DFT results

- Zr2WMoS8 [Pm], neutral S monovacancy (VS) (site 6 of 8), 24-atom simulation cell: r²SCAN+D3(BJ) mean density of states in a window of roughly ±0.4 eV centred on EF 0.433 states/eV per atom
- Hf10MoGe5 [Pm], middle pair: r²SCAN mean density of states in a window of roughly ±0.4 eV centred on EF 0.614 states/eV per atom
- Zr2VCu3 [R-3m]: PBEsol+SOC mean density of states in a window of roughly ±0.4 eV centred on EF 1.139 states/eV per atom, largest on-site spin moment 1.133 μ_B, largest magnitude of the atomic orbital moment μL 0.022 μ_B
- MnPd5Si [P4/mmm], neutral Mn antisite on the Si site (MnSi), 28-atom simulation cell: r²SCAN mean density of states in a window of roughly ±0.4 eV centred on EF 0.474 states/eV per atom, spin polarization near the Fermi level 3.31 %, total magnetization of the cell 21.74 μ_B, largest on-site spin moment 4.252 μ_B
- AlB3N3As [Pm], neutral N monovacancy (VN) (site 1 of 3), 32-atom simulation cell: r²SCAN+rVV10 mean density of states in a window of roughly ±0.4 eV centred on EF 0.116 states/eV per atom
- FePtPdNi5 [P4/mmm], substitutional Co on the Fe site (CoFe), substitution level 1/4: GGA-PBEsol mean density of states in a window of roughly ±0.4 eV centred on EF 1.216 states/eV per atom, spin polarization near the Fermi level -47.63 %, total magnetization of the cell 25 μ_B, largest on-site spin moment 2.869 μ_B
- Cu5SnAs [P4/mmm], neutral Cu vacancy (11-fold site), 28-atom cell: GGA-PBEsol mean density of states in a window of roughly ±0.4 eV centred on EF 0.306 states/eV per atom
- U2RhSi3 [P6/mmm]: DFT-LDA mean density of states in a window of roughly ±0.4 eV centred on EF 1.988 states/eV per atom, spin polarization near the Fermi level 48.84 %, largest on-site spin moment 1.592 μ_B
- CuIrRu8Ni6 [C2/m]: r²SCAN+rVV10 mean density of states in a window of roughly ±0.4 eV centred on EF 1.244 states/eV per atom, energy relative to the composition-weighted average of CuRu4Ni3 and IrRu4Ni3 in their P2/m forms 3.322 meV per atom
- Cu6InO8Cl [Fm-3m]: GGA-PBEsol mean density of states in a window of roughly ±0.4 eV centred on EF 0.474 states/eV per atom
- Ti4AuGaC2 [P-6m2], Ge substituting for Ga, 1 in 4: GGA-PBEsol mean density of states in a window of roughly ±0.4 eV centred on EF 0.559 states/eV per atom
- La2Ag2SiSn [P3m1]: r²SCAN mean density of states in a window of roughly ±0.4 eV centred on EF 0.241 states/eV per atom
- Ti3ZnC2 [P6_3/mmc]: r²SCAN+SOC mean density of states in a window of roughly ±0.4 eV centred on EF 0.434 states/eV per atom
- HfTi4N4 [I4/m], neutral Ti monovacancy (VTi), 36-atom simulation cell: OFR2 mean density of states in a window of roughly ±0.4 eV centred on EF 0.417 states/eV per atom
- Zr6Pb2O [P4/mnc]: BEEF-vdW mean density of states in a window of roughly ±0.4 eV centred on EF 0.735 states/eV per atom
- RhAl6Ge2 [P31m], neutral Rh-on-Ge antisite, 54-atom cell: OFR2 mean density of states in a window of roughly ±0.4 eV centred on EF 0.265 states/eV per atom
- YRhAu2 [I-4m2], neutral Rh antisite on the Au site (RhAu) (site 2 of 2), 32-atom simulation cell: r²SCAN+D3(BJ) mean density of states in a window of roughly ±0.4 eV centred on EF 0.503 states/eV per atom
- PdAu4Al [Amm2], substitutional Ag on the Pd site (AgPd), substitution level 1/6: r²SCAN-L mean density of states in a window of roughly ±0.4 eV centred on EF 0.333 states/eV per atom
- Ni2GaGeO6 [R3], Fe substituting for Ga, 1 in 4: GGA-PBEsol mean density of states in a window of roughly ±0.4 eV centred on EF 0.347 states/eV per atom, spin polarization near the Fermi level 30.24 %, total magnetization of the cell 16.74 μ_B, largest on-site spin moment 3.750 μ_B
- NpPd5Al2 [Fmmm]: MS0 mean density of states in a window of roughly ±0.4 eV centred on EF 0.562 states/eV per atom, largest on-site spin moment 3.267 μ_B
- Ca4RhPd3 [P4/mmm], neutral Pd monovacancy (VPd) (site 3 of 3), 32-atom simulation cell: SG4 mean density of states in a window of roughly ±0.4 eV centred on EF 0.409 states/eV per atom
- ScFeAl [Amm2]: r²SCAN+rVV10 mean density of states in a window of roughly ±0.4 eV centred on EF 0.644 states/eV per atom, spin polarization near the Fermi level -30.66 %, largest on-site spin moment 2.542 μ_B
- SrW4O12 [Im-3m]: optB88-vdW mean density of states in a window of roughly ±0.4 eV centred on EF 0.142 states/eV per atom
- Li5IrO4 [C2/m]: r²SCAN mean density of states in a window of roughly ±0.4 eV centred on EF 0.166 states/eV per atom, spin polarization near the Fermi level -94.90 %, largest on-site spin moment 1.379 μ_B
- W2Mo2Ir3Pt [Pmm2], neutral W monovacancy (VW), 32-atom simulation cell: HSE03 mean density of states in a window of roughly ±0.4 eV centred on EF 0.586 states/eV per atom
- Zr4C2SbAs [P-6m2]: r²SCAN mean density of states in a window of roughly ±0.4 eV centred on EF 0.442 states/eV per atom
- alpha-molybdenum diboride, substitutional Cu on the Mo site (CuMo), with 12.5% copper: GGA-PBEsol mean density of states in a window of roughly ±0.4 eV centred on EF 0.436 states/eV per atom
- Fe4CoNi11 [P4/mmm], substitutional Pd on the Ni site (PdNi) (site 1 of 4), with 9.09% palladium: HSE mean density of states in a window of roughly ±0.4 eV centred on EF 0.235 states/eV per atom, spin polarization near the Fermi level -25.26 %, total magnetization of the cell 23.48 μ_B, largest on-site spin moment 3.577 μ_B
- Sr3GaO [Pm-3m], neutral Sr antisite on the Ga site (SrGa), 40-atom simulation cell: TM mean density of states in a window of roughly ±0.4 eV centred on EF 0.620 states/eV per atom
- YAu2Ga2 [I4/mmm], substitutional Li on the Ga site (LiGa), substitution level 1/10: GGA-PBEsol mean density of states in a window of roughly ±0.4 eV centred on EF 0.441 states/eV per atom
- Ba2IrPtGe [P4/nmm], substitutional Ga on the Ge site (GaGe), with 12.5% gallium: r²SCAN+SOC mean density of states in a window of roughly ±0.4 eV centred on EF 0.368 states/eV per atom
- Hf3Ta4C7 [C2/m]: TM mean density of states in a window of roughly ±0.4 eV centred on EF 0.240 states/eV per atom